{"compound": "AlGaO3", "space_group": "R-3", "system": "+1.5% biaxial strain in the (0001) plane", "method": "LDA", "hole mass (harmonic mean over directions) [m_e]": 1.557}